DFT results

compound & symmetry & system & functional & remark & calculated bandgap [eV] & expt. \\
\hline
VPtGe & P21/m & - & HSE06 hybrid DFT & - & 0.0 & - \\
CaCoF6 & R-3m & - & HISS & doubtful: the run may have ended in a false, metastable or unconverged electronic or spin state & 0.0 & - \\
trigonal copper iron aluminum oxide Cu$_2$FeAlO$_4$ & P312 & - & GAM & - & 0.2 & - \\
trigonal ordered Mg$_{0.5}$Zn$_{0.5}$S$_{0.875}$Se$_{0.125}$ & P3m1 & (10-10) plane strained biaxially by -1.5% & HSE06 hybrid DFT & - & 3.1 & - \\
tetragonal Ba$_3$ZnAs$_2$O & P4/mmm & - & GLLB-SC & - & 1.7 & - \\
monoclinic C$_2$H$_4$Sb$_4$ & P2$_1$/c & (010) plane strained biaxially by +2% & OFR2 & - & 0.0 & - \\
Rb2InBiI6 & Fm-3m & - & LAK & - & 0.7 & - \\
monoclinic Mg-Y-Cu-Au compound Mg$_3$Y$_2$CuAu & C2 & Amm2 atomic arrangement & optB88-vdW & - & 0.0 & - \\
C3H20N4O10 & Fmm2 & at 4 GPa & vdW-DF3-opt2 & - & 5.2 & - \\
C15 NbCr$_2$ & Fd-3m & under 3 GPa pressure & DFT (PBEsol) & - & 0.0 & - \\
hexagonal BaMgNH & P6$_3$mc & - & DFT (PBEsol) & - & 1.9 & - \\
rhombohedral indium & R-3m & - & HSEsol & - & 0.0 & In (I4/mmm): band gap = 0 eV (a metal, no gap) \\
cubic gallium & Pa-3 & - & HSE12s & - & 0.0 & Ga (Cmce): band gap = 0 eV (a metal, no gap) \\
tetragonal carbon disulphide & P4$_2$/mnm & - & HISS & - & 4.1 & - \\
monoclinic gold monosulfide & P2$_1$/c & - & B3LYP & - & 1.3 & - \\
BaNiBr6 & R-3m & - & DFT (PBEsol) & - & 0.0 & - \\